DFT results

monoclinic HfO2(010) between TiN(001) electrodes with 3.7 more O per nm², N vacancy (in the electrode's outer plane; nearest its centre are Ti at 2.1 Å, Ti at 2.2 Å and Ti at 2.3 Å) in a stack by PBEsol on r²SCAN geometries (remark: atoms' shifts narrowly missed their lab check; one small model of the interface) => initial-state contribution to the defect-induced N 1s binding-energy shift ΔEB of an individual atom 2.9 Å from the defect center (algebraically 3rd highest of 3 distinct shifts at that distance) -0.09 eV, initial-state N 1s binding-energy shift caused by the defect (mean over 3 atoms 2.9 Å from the defect's centre, the 2nd highest in value of 3 sorts there) 0.02 eV, change in N 1s binding energy on introducing the defect (initial-state model, single-atom value, highest among 3 kinds of site 2.9 Å from the defect centre) 0.10 eV, defect-induced initial-state N 1s binding-energy shift for one atom 3.0 Å from the defect center (lower-valued of 2 site types at that distance) 0.01 eV, initial-state ΔBE(N 1s) due to the defect (single atom, higher ΔBE of 2 site types 3.0 Å from defect center) 0.15 eV, defect-induced initial-state O 1s binding-energy shift for one atom 3.1 Å from the defect center (lower-valued of 2 site types at that distance) 0.03 eV